Relaxed structures from a DFT study of an O vacancy in a stack of monoclinic HfO2(010) between Mo(110) electrodes

They can include metastable forms and reference structures, such as a clean host or a free molecule. Learned potentials proposed many of the starting structures, and made any amorphous part.

A periodic cell (Hf56Mo75O111), relaxed in r2SCAN:
242
Lattice="10.59 0 0 -1.6816 10.0883 0 0.6864 0.2743 29.7696" pbc="T T T"
Mo 3.669 1.617 0.035
Mo 9.148 2.936 0.083
Mo 1.219 3.595 0.053
Mo 1.407 6.323 0.112
Mo 1.724 8.906 0.076
Mo 8.948 0.217 0.198
Mo 6.674 5.019 0.177
Mo 4.96 0.599 2.145
Mo 7.609 1.245 2.189
Mo 2.451 2.596 2.201
Mo 5.168 3.275 2.162
Mo 7.917 3.972 2.195
Mo -0.024 4.616 2.21
Mo 2.74 5.301 2.155
Mo 5.409 5.963 2.173
Mo 8.147 6.682 2.216
Mo 0.251 7.277 2.195
Mo 3.014 7.99 2.163
Mo 5.688 8.653 2.186
Mo 8.447 9.357 2.198
Mo 0.54 10.003 2.191
Mo -0.206 1.932 2.258
Mo 8.862 0.248 4.421
Mo 0.99 0.92 4.414
Mo 3.702 1.602 4.379
Mo 6.415 2.28 4.383
Mo 9.119 2.943 4.42
Mo 1.246 3.613 4.403
Mo 3.954 4.292 4.376
Mo 6.66 4.969 4.414
Mo 9.378 5.631 4.431
Mo 1.491 6.288 4.389
Mo 4.217 6.974 4.39
Mo 6.938 7.649 4.39
Mo -0.955 8.324 4.443
Mo 1.765 8.987 4.367
Mo 4.472 9.663 4.4
Mo 2.963 7.958 6.541
Mo 4.939 0.561 6.586
Mo 7.651 1.265 6.597
Mo 10.349 1.918 6.64
Mo 2.52 2.62 6.584
Mo 5.192 3.282 6.605
Mo 7.898 3.958 6.644
Mo 0.013 4.628 6.628
Mo 2.713 5.292 6.583
Mo 5.459 5.987 6.618
Mo 0.286 7.331 6.616
Mo 5.687 8.655 6.648
Mo 0.548 10.027 6.619
Mo 8.119 6.632 6.698
Mo 8.4 9.32 6.65
Mo 1.103 0.919 8.699
Mo 6.357 2.252 8.693
Mo 4.027 7.035 8.662
Mo 1.781 8.973 8.713
Mo 8.771 0.207 8.816
Mo 9.161 2.867 8.754
Mo 1.381 3.552 8.765
Mo 3.923 4.347 8.816
Mo 9.495 5.616 8.769
Mo -0.947 8.32 8.822
Mo 4.533 9.711 8.787
Mo 3.802 1.671 8.862
Mo 6.445 5.038 8.904
Mo 1.409 6.187 8.933
Mo 7.02 7.639 8.937
O 3.479 8.559 10.282
O 6.815 3.489 10.386
O 9.415 4.221 10.388
O 0.447 9.183 10.384
O 9.045 1.481 10.541
O 6.722 6.269 10.689
O 3.571 1.452 10.859
O 1.464 6.469 10.982
Hf 0.021 2.653 11.314
Hf 5.037 7.423 11.266
Hf 5.227 2.556 11.413
Hf -0.303 7.413 11.402
Hf 2.666 4.932 11.618
Hf 7.908 4.76 11.739
Hf 2.107 9.739 11.736
Hf 7.45 9.909 11.792
O 0.264 0.842 12.289
O 5.535 0.755 12.304
O 4.428 5.866 12.334
O 9.65 5.852 12.455
O 1.343 3.55 12.64
O 6.033 8.535 12.681
O 3.973 3.472 12.833
O 8.665 8.483 12.803
O 9.269 3.406 12.872
O 6.601 3.477 12.87
O 0.737 8.477 12.86
O 3.358 8.436 12.957
O 8.135 0.843 13.244
O 2.889 0.787 13.308
O 7.147 5.886 13.294
O 1.959 5.825 13.413
Hf 0.149 4.863 13.916
Hf 5.39 4.872 13.921
Hf 4.696 9.844 13.889
Hf -0.558 9.865 13.883
Hf 2.761 2.56 14.314
Hf 8.033 2.585 14.347
Hf 7.294 7.619 14.325
Hf 2.014 7.607 14.373
O 0.987 1.554 14.9
O 5.429 6.646 14.937
O 6.282 1.521 14.953
O 0.149 6.606 14.973
O 8.697 9.015 15.348
O 4.169 3.968 15.375
O 9.47 3.977 15.379
O 3.406 9.03 15.43
O 6.061 9.011 15.42
O 1.524 3.95 15.45
O 6.804 3.982 15.481
O 0.742 9.015 15.477
O 8.946 1.55 15.86
O 3.638 1.564 15.874
O 2.819 6.597 15.941
O 8.106 6.593 15.867
Hf 0.125 2.58 16.48
Hf 5.417 2.576 16.495
Hf -0.697 7.631 16.502
Hf 4.6 7.623 16.52
Hf 2.835 4.82 16.938
Hf 8.13 4.832 16.934
Hf 2.019 9.881 16.936
Hf 7.314 9.883 16.916
O 10.768 0.82 17.532
O 5.456 0.838 17.577
O 4.626 5.851 17.558
O 9.902 5.871 17.566
O 1.417 3.441 17.964
O 6.715 3.437 17.978
O 9.365 3.437 18.035
O 0.592 8.484 17.979
O 5.884 8.495 17.962
O 8.525 8.492 18.043
O 4.068 3.442 18.061
O 3.239 8.493 18.079
O 8.107 0.819 18.45
O 2.816 0.821 18.468
O 1.975 5.861 18.478
O 7.259 5.869 18.462
Hf 0.199 4.837 19.087
Hf 5.495 4.832 19.096
Hf -0.636 9.879 19.082
Hf 4.656 9.879 19.097
Hf 2.781 2.576 19.53
Hf 8.084 2.576 19.516
Hf 1.942 7.619 19.535
Hf 7.234 7.62 19.522
O 1.014 1.545 20.133
O 6.318 1.538 20.17
O 0.17 6.592 20.159
O 5.461 6.59 20.156
O 9.5 3.97 20.541
O 8.66 9.002 20.549
O 1.566 3.971 20.645
O 4.214 3.967 20.581
O 6.86 3.969 20.645
O 0.713 9.013 20.649
O 3.365 9.013 20.58
O 6.009 9.002 20.654
O 8.971 1.534 21.029
O 3.655 1.555 21.075
O 2.816 6.584 21.076
O 8.104 6.588 21.059
Hf 0.147 2.585 21.672
Hf 5.446 2.582 21.687
Hf -0.719 7.624 21.682
Hf 4.582 7.607 21.702
Hf 2.871 4.833 22.136
Hf 8.143 4.83 22.119
Hf 1.997 9.874 22.117
Hf 7.296 9.874 22.1
O 10.767 0.803 22.699
O 9.921 5.853 22.721
O 5.448 0.834 22.757
O 4.647 5.849 22.761
O 1.471 3.459 23.146
O 6.753 3.432 23.153
O 9.388 3.413 23.157
O 0.547 8.501 23.163
O 3.196 8.485 23.247
O 5.833 8.477 23.191
O 8.487 8.482 23.248
O 4.112 3.445 23.284
O 8.1 0.78 23.628
O 2.864 0.774 23.705
O 2.027 5.874 23.697
O 7.276 5.872 23.684
Hf 0.22 4.847 24.244
Hf 5.536 4.816 24.315
Hf -0.709 9.897 24.284
Hf 4.593 9.888 24.28
Hf 2.848 2.55 24.711
Hf 8.171 2.541 24.678
Hf 1.865 7.65 24.713
Hf 7.18 7.646 24.727
O 1.058 1.605 25.176
O 0.127 6.612 25.263
O 6.423 1.485 25.385
O 5.415 6.574 25.382
O 9.534 3.982 25.596
O 6.932 3.868 25.805
O 3.234 9.051 25.782
O 8.531 9.058 25.784
O 1.622 3.925 25.918
O 4.311 4.02 25.861
O 0.57 8.97 25.871
O 5.87 8.973 25.906
O 9.248 1.477 26.105
O 3.895 1.646 26.236
O 2.696 6.644 26.341
O 8.038 6.63 26.267
Hf 4.449 7.661 26.824
Hf 0.313 2.563 26.906
Hf 9.769 7.631 26.855
Hf 5.676 2.54 27.007
Hf 8.274 4.81 27.186
Hf 2.963 4.852 27.209
Hf 1.568 10.113 27.251
Hf 6.966 10.06 27.252
O 1.597 1.126 27.589
O 10.049 5.78 27.642
O 7.211 1.32 27.928
O 9.297 3.23 27.954
O 4.537 5.989 28.076
O 6.618 4.107 28.316
O 4.957 0.382 28.388
Mo 1.642 1.221 29.629
Mo 10.063 6.019 29.611
Mo 5.038 9.985 29.575
Mo 4.571 4.486 29.675
Mo 5.019 7.315 29.699
Mo 7.555 7.984 29.745
Mo -0.27 8.556 29.735
Mo 7.195 2.51 29.759

A periodic cell (Hf56Mo75O111), relaxed in r2SCAN:
242
Lattice="10.59 0 0 -1.6816 10.0883 0 0.6864 0.2743 29.7696" pbc="T T T"
Mo 3.65 1.631 -0.003
Mo 9.132 2.917 0.049
Mo 1.226 3.609 0.027
Mo 1.387 6.335 0.107
Mo 1.68 8.917 0.068
Mo 8.998 0.217 0.169
Mo 6.672 5.032 0.15
Mo 4.945 0.606 2.137
Mo 2.722 5.313 2.146
Mo 7.603 1.252 2.16
Mo -0.214 1.937 2.234
Mo 2.448 2.613 2.193
Mo 5.155 3.286 2.154
Mo 7.907 3.978 2.177
Mo -0.041 4.619 2.196
Mo 5.394 5.964 2.173
Mo 8.146 6.697 2.198
Mo 0.242 7.28 2.192
Mo 3.008 8.003 2.151
Mo 5.691 8.667 2.164
Mo 8.435 9.355 2.198
Mo 0.531 10.009 2.176
Mo 8.853 0.258 4.411
Mo 0.979 0.929 4.397
Mo 3.691 1.61 4.369
Mo 6.405 2.288 4.37
Mo 9.102 2.951 4.404
Mo 1.234 3.622 4.389
Mo 3.944 4.301 4.367
Mo 6.652 4.98 4.399
Mo 9.367 5.633 4.423
Mo 1.481 6.294 4.377
Mo 4.206 6.988 4.376
Mo 6.924 7.656 4.377
Mo -0.965 8.332 4.431
Mo 1.754 8.997 4.358
Mo 4.459 9.677 4.39
Mo 2.953 7.966 6.53
Mo 4.93 0.569 6.573
Mo 7.64 1.275 6.58
Mo 10.34 1.926 6.627
Mo 2.51 2.629 6.569
Mo 5.184 3.292 6.589
Mo 7.89 3.967 6.632
Mo 0.004 4.636 6.614
Mo 2.704 5.301 6.571
Mo 5.45 5.994 6.606
Mo 0.276 7.338 6.603
Mo 5.677 8.663 6.633
Mo 8.389 9.329 6.638
Mo 0.537 10.033 6.604
Mo 8.112 6.642 6.687
Mo 4.023 7.041 8.649
Mo 1.085 0.934 8.682
Mo 6.35 2.26 8.676
Mo 9.149 2.876 8.74
Mo 1.767 8.974 8.691
Mo 8.756 0.213 8.806
Mo 3.787 1.68 8.845
Mo 1.373 3.558 8.751
Mo 3.916 4.353 8.799
Mo 9.489 5.625 8.756
Mo -0.95 8.334 8.81
Mo 4.53 9.722 8.772
Mo 6.439 5.048 8.888
Mo 1.403 6.19 8.923
Mo 7.014 7.647 8.924
O 3.479 8.568 10.265
O 6.81 3.495 10.369
O 9.416 4.224 10.371
O 0.46 9.171 10.382
O 9.043 1.484 10.528
O 6.721 6.274 10.677
O 3.573 1.444 10.841
O 1.463 6.47 10.971
Hf 0.018 2.652 11.303
Hf 5.031 7.425 11.253
Hf 5.229 2.55 11.397
Hf -0.306 7.414 11.39
Hf 2.665 4.932 11.604
Hf 7.907 4.761 11.721
Hf 2.107 9.734 11.727
Hf 7.453 9.905 11.773
O 0.267 0.84 12.272
O 5.538 0.752 12.29
O 4.43 5.863 12.317
O 9.652 5.848 12.442
O 1.346 3.547 12.625
O 6.037 8.532 12.664
O 3.975 3.468 12.814
O 8.669 8.479 12.785
O 9.271 3.404 12.854
O 6.604 3.474 12.852
O 3.363 8.43 12.939
O 0.739 8.472 12.851
O 8.139 0.84 13.226
O 2.893 0.784 13.293
O 7.15 5.882 13.279
O 1.964 5.821 13.398
Hf 0.153 4.861 13.902
Hf 5.394 4.869 13.903
Hf 4.702 9.84 13.872
Hf -0.555 9.863 13.868
Hf 2.765 2.557 14.298
Hf 8.037 2.582 14.33
Hf 7.298 7.616 14.308
Hf 2.019 7.604 14.359
O 6.287 1.517 14.936
O 0.992 1.552 14.883
O 5.433 6.643 14.919
O 0.154 6.603 14.958
O 8.702 9.011 15.33
O 1.529 3.947 15.435
O 4.174 3.964 15.357
O 9.474 3.974 15.361
O 3.411 9.026 15.412
O 6.066 9.008 15.402
O 6.809 3.979 15.463
O 0.746 9.014 15.463
O 8.952 1.546 15.841
O 8.111 6.59 15.85
O 3.643 1.561 15.857
O 2.824 6.593 15.927
Hf 0.131 2.578 16.463
Hf 5.422 2.574 16.478
Hf -0.691 7.63 16.487
Hf 4.606 7.62 16.503
Hf 2.842 4.816 16.922
Hf 8.135 4.83 16.915
Hf 2.025 9.879 16.919
Hf 7.32 9.881 16.898
O 10.776 0.816 17.513
O 4.635 5.847 17.539
O 9.91 5.867 17.547
O 5.463 0.835 17.556
O 1.424 3.439 17.947
O 5.892 8.492 17.943
O 4.075 3.439 18.045
O 6.721 3.437 17.959
O 9.372 3.435 18.015
O 0.6 8.482 17.962
O 8.531 8.489 18.024
O 3.246 8.491 18.062
O 8.113 0.819 18.429
O 7.267 5.866 18.447
O 2.825 0.82 18.452
O 1.985 5.858 18.464
Hf 0.207 4.833 19.067
Hf 5.501 4.83 19.081
Hf -0.628 9.88 19.065
Hf 4.664 9.877 19.078
Hf 2.789 2.573 19.516
Hf 8.088 2.577 19.494
Hf 1.951 7.617 19.517
Hf 7.24 7.619 19.504
O 1.021 1.548 20.113
O 6.323 1.538 20.149
O 0.174 6.592 20.132
O 5.465 6.591 20.135
O 9.505 3.973 20.519
O 8.667 9 20.526
O 1.574 3.972 20.631
O 4.219 3.966 20.565
O 6.865 3.967 20.626
O 0.722 9.011 20.63
O 3.375 9.009 20.563
O 6.017 9.004 20.629
O 8.976 1.54 21.005
O 8.106 6.589 21.049
O 3.664 1.551 21.059
O 2.817 6.585 21.068
Hf 0.155 2.59 21.655
Hf 5.454 2.581 21.672
Hf -0.71 7.618 21.653
Hf 4.593 7.607 21.688
Hf 2.88 4.834 22.123
Hf 8.154 4.822 22.1
Hf 2.017 9.867 22.097
Hf 7.299 9.885 22.074
O 5.468 0.827 22.735
O 10.774 0.809 22.666
O 4.665 5.844 22.734
O 9.938 5.848 22.691
O 6.763 3.425 23.134
O 9.396 3.41 23.139
O 1.48 3.46 23.134
O 0.563 8.491 23.134
O 3.207 8.48 23.241
O 5.847 8.482 23.162
O 8.496 8.506 23.226
O 4.121 3.443 23.267
O 8.104 0.785 23.605
O 2.901 0.763 23.694
O 2.039 5.875 23.698
O 7.314 5.852 23.687
Hf 0.222 4.861 24.235
Hf -0.686 9.868 24.225
Hf 5.545 4.817 24.299
Hf 4.608 9.884 24.262
Hf 2.848 2.544 24.684
Hf 8.177 2.537 24.664
Hf 1.856 7.645 24.714
Hf 7.217 7.643 24.686
O 1.075 1.574 25.16
O 0.107 6.622 25.246
O 6.429 1.481 25.379
O 5.403 6.571 25.352
O 9.534 3.976 25.574
O 6.941 3.88 25.78
O 4.314 4.027 25.842
O 3.245 9.05 25.775
O 1.62 3.907 25.905
O 0.539 8.988 25.869
O 5.925 8.97 25.873
O 9.25 1.43 26.085
O 3.886 1.664 26.239
O 2.692 6.649 26.338
O 7.964 6.707 26.33
Hf 4.465 7.645 26.792
Hf 9.713 7.71 26.837
Hf 0.33 2.529 26.883
Hf 5.682 2.576 26.983
Hf 2.957 4.848 27.198
Hf 8.3 4.837 27.159
Hf 1.569 10.135 27.233
Hf 6.921 10.06 27.278
O 1.523 1.029 27.608
O 10.034 5.834 27.622
O 7.19 1.372 27.94
O 9.331 3.242 27.916
O 4.532 5.994 28.061
O 8.518 9.065 28.215
O 6.652 4.12 28.286
O 4.955 0.361 28.392
Mo 1.708 1.297 29.638
Mo 10.058 6.028 29.608
Mo 5.026 10.01 29.56
Mo 4.565 4.506 29.667
Mo 4.988 7.314 29.706
Mo -0.303 8.59 29.692
Mo 7.16 2.529 29.761
Mo 7.493 7.913 29.765

A periodic cell (Hf56Mo75O111), relaxed in HSE06:
242
Lattice="10.59 0 0 -1.6816 10.0883 0 0.6864 0.2743 29.7696" pbc="T T T"
Mo 3.648 1.62 0.024
Mo 6.462 2.24 0.014
Mo 6.809 7.633 0.038
Mo 9.13 2.876 0.066
Mo 1.238 3.573 0.077
Mo 1.667 8.889 0.119
Mo 9.005 0.203 0.195
Mo 6.678 5.005 0.178
Mo 1.366 6.326 0.164
Mo 4.949 0.579 2.154
Mo 7.598 1.231 2.172
Mo 2.455 2.578 2.213
Mo 5.155 3.26 2.164
Mo 7.913 3.956 2.178
Mo -0.04 4.585 2.212
Mo 2.724 5.289 2.17
Mo 5.397 5.936 2.183
Mo 8.15 6.678 2.218
Mo 0.239 7.243 2.217
Mo 3.016 7.974 2.166
Mo 5.699 8.645 2.184
Mo 8.431 9.338 2.214
Mo 0.534 9.981 2.193
Mo -0.212 1.91 2.251
Mo 8.857 0.229 4.419
Mo 0.987 0.904 4.397
Mo 3.695 1.584 4.375
Mo 6.416 2.263 4.372
Mo 9.103 2.919 4.408
Mo 1.24 3.596 4.397
Mo 3.946 4.271 4.368
Mo 6.655 4.951 4.397
Mo 9.369 5.597 4.424
Mo 1.49 6.262 4.381
Mo 4.213 6.961 4.379
Mo 6.93 7.63 4.374
Mo -0.958 8.309 4.442
Mo 1.759 8.97 4.358
Mo 4.466 9.649 4.397
Mo 2.959 7.936 6.523
Mo 4.945 0.541 6.564
Mo 7.645 1.247 6.579
Mo 10.348 1.896 6.621
Mo 2.519 2.601 6.567
Mo 5.196 3.258 6.585
Mo 7.901 3.934 6.621
Mo 0.014 4.609 6.599
Mo 2.714 5.275 6.56
Mo 5.46 5.963 6.591
Mo 0.285 7.312 6.589
Mo 5.682 8.634 6.624
Mo 8.4 9.308 6.631
Mo 0.548 10.013 6.607
Mo 8.121 6.607 6.676
Mo 4.019 7.024 8.623
Mo 1.129 0.886 8.682
Mo 6.341 2.247 8.66
Mo 9.171 2.848 8.711
Mo 1.384 3.52 8.712
Mo 9.507 5.593 8.723
Mo 1.784 8.935 8.687
Mo 4.523 9.687 8.739
Mo 8.765 0.187 8.767
Mo 3.81 1.663 8.829
Mo 3.924 4.348 8.767
Mo -0.926 8.288 8.758
Mo 6.43 5.021 8.87
Mo 1.404 6.162 8.9
Mo 7.018 7.62 8.869
O 3.488 8.529 10.225
O 6.803 3.496 10.344
O 9.393 4.207 10.339
O 0.417 9.201 10.319
O 9.06 1.473 10.482
O 6.733 6.254 10.624
O 3.57 1.467 10.817
O 1.452 6.466 10.935
Hf 5.077 7.405 11.194
Hf 0.01 2.665 11.273
Hf 5.22 2.569 11.374
Hf -0.296 7.415 11.355
Hf 2.665 4.948 11.582
Hf 7.908 4.76 11.704
Hf 2.099 9.762 11.702
Hf 7.431 9.925 11.762
O 5.512 0.777 12.284
O 0.232 0.867 12.276
O 4.42 5.894 12.307
O 9.642 5.866 12.414
O 1.329 3.573 12.6
O 6.01 8.544 12.643
O 9.257 3.426 12.839
O 3.964 3.495 12.8
O 6.593 3.494 12.837
O 0.718 8.494 12.815
O 8.641 8.511 12.779
O 3.316 8.486 12.945
O 8.112 0.856 13.205
O 7.129 5.904 13.244
O 2.866 0.802 13.263
O 1.941 5.845 13.369
Hf 0.147 4.878 13.884
Hf 5.386 4.888 13.887
Hf -0.569 9.879 13.851
Hf 4.683 9.855 13.858
Hf 2.76 2.568 14.288
Hf 8.027 2.592 14.322
Hf 2.002 7.621 14.346
Hf 7.285 7.628 14.296
O 6.29 1.528 14.936
O 0.999 1.56 14.885
O 5.441 6.649 14.924
O 0.15 6.615 14.95
O 4.172 3.972 15.349
O 8.695 9.019 15.326
O 1.526 3.955 15.42
O 9.472 3.981 15.352
O 0.74 9.021 15.449
O 3.407 9.034 15.416
O 6.059 9.016 15.391
O 6.808 3.985 15.455
O 3.649 1.57 15.839
O 8.957 1.556 15.825
O 8.115 6.6 15.831
O 2.829 6.603 15.902
Hf 0.124 2.59 16.456
Hf 5.416 2.586 16.473
Hf -0.7 7.641 16.48
Hf 4.597 7.631 16.498
Hf 2.838 4.834 16.915
Hf 8.131 4.846 16.909
Hf 2.021 9.893 16.913
Hf 7.314 9.895 16.891
O 10.756 0.835 17.521
O 5.444 0.854 17.565
O 4.613 5.866 17.55
O 9.893 5.885 17.553
O 1.418 3.461 17.942
O 5.884 8.512 17.941
O 4.067 3.46 18.042
O 6.714 3.457 17.958
O 9.364 3.456 18.012
O 0.592 8.503 17.958
O 8.523 8.51 18.021
O 3.238 8.512 18.063
O 2.808 0.838 18.441
O 8.097 0.836 18.419
O 7.25 5.884 18.434
O 1.967 5.876 18.451
Hf 0.204 4.849 19.066
Hf 5.498 4.846 19.081
Hf -0.631 9.896 19.064
Hf 4.661 9.893 19.079
Hf 2.787 2.583 19.518
Hf 8.086 2.587 19.495
Hf 1.948 7.627 19.52
Hf 7.238 7.629 19.506
O 1.033 1.556 20.127
O 0.185 6.599 20.145
O 6.335 1.546 20.161
O 5.478 6.6 20.15
O 9.509 3.977 20.523
O 8.67 9.006 20.531
O 1.576 3.976 20.637
O 4.223 3.971 20.571
O 6.868 3.973 20.63
O 0.725 9.016 20.635
O 3.378 9.014 20.568
O 6.02 9.01 20.635
O 8.987 1.549 21.003
O 8.122 6.596 21.041
O 3.679 1.558 21.054
O 2.831 6.593 21.062
Hf 0.154 2.599 21.664
Hf 5.455 2.589 21.679
Hf -0.709 7.628 21.66
Hf 4.593 7.618 21.697
Hf 2.882 4.847 22.132
Hf 8.156 4.836 22.105
Hf 2.021 9.88 22.105
Hf 7.303 9.899 22.082
O 10.765 0.824 22.688
O 9.927 5.866 22.715
O 5.462 0.842 22.756
O 4.653 5.859 22.754
O 6.763 3.445 23.144
O 9.396 3.429 23.148
O 0.565 8.505 23.149
O 1.479 3.477 23.151
O 3.207 8.499 23.249
O 5.846 8.501 23.177
O 8.496 8.522 23.232
O 4.12 3.46 23.279
O 8.104 0.799 23.614
O 2.893 0.778 23.695
O 2.027 5.89 23.697
O 7.302 5.871 23.683
Hf 0.225 4.875 24.248
Hf -0.68 9.875 24.239
Hf 5.551 4.831 24.309
Hf 4.616 9.898 24.28
Hf 2.855 2.548 24.703
Hf 8.184 2.546 24.679
Hf 1.867 7.653 24.733
Hf 7.225 7.655 24.705
O 1.092 1.573 25.189
O 0.131 6.629 25.282
O 6.452 1.493 25.402
O 5.427 6.577 25.378
O 9.546 3.976 25.589
O 6.951 3.893 25.792
O 3.272 9.033 25.788
O 1.638 3.898 25.935
O 4.323 4.027 25.862
O 0.559 8.998 25.893
O 5.936 8.973 25.903
O 9.252 1.44 26.119
O 3.912 1.654 26.251
O 2.728 6.636 26.338
O 7.992 6.704 26.33
Hf 4.482 7.634 26.819
Hf 0.344 2.518 26.911
Hf 9.723 7.716 26.857
Hf 5.697 2.597 27.002
Hf 2.969 4.848 27.23
Hf 8.316 4.838 27.179
Hf 1.577 10.149 27.27
Hf 6.92 10.075 27.314
O 1.53 1.018 27.642
O 10.033 5.846 27.657
O 9.364 3.26 27.942
O 7.16 1.345 27.976
O 4.535 5.983 28.099
O 6.691 4.099 28.306
O 8.512 9.085 28.288
O 4.946 0.302 28.465
Mo 10.048 6.038 29.624
Mo 5.005 9.992 29.596
Mo 1.716 1.287 29.664
Mo 4.544 4.496 29.709
Mo -0.321 8.561 29.714
Mo 4.993 7.296 29.753
